According to r2SCAN meta-GGA, the (210) surface of Pb2MgWO6 (Fm-3m) has an ionization potential (IP) of 6.64 eV.

At the HSE06+D3 level, Cs2Te (Pnma, No. 62) shows a volume per atom of 45.9 Å³ per atom.

At the r2SCAN+rVV10 level, SrYScO4 (Pnma) shows a shear modulus of elasticity of 77 GPa and a tensile modulus of 195 GPa.

According to an optimally tuned hybrid with spin-orbit coupling, orthorhombic Cu2CdGeS4 has a computed bandgap energy of 1.87 eV. In the lab, it shows a band gap of 2.05 eV (orthorhombic).

At the r2SCAN+U level, CuVO3 (C2/c, No. 15) shows a mass per unit volume of 4.44 g cm⁻³ and an energy relative to competing phases of 38 meV atom⁻¹.

At the r2SCAN+rVV10 level, InSb4Se7 (P-3m1) shows a B_0 of 36 GPa.

According to HSE06+D3, Ag2ZnSnTe3S (Cm, No. 8) has an enthalpy of formation of -0.26 eV/atom.

At the HSEsol level, MgCd4Te5 (I-4m2, No. 119) shows a volume per atom of 33.8 Å³ per atom.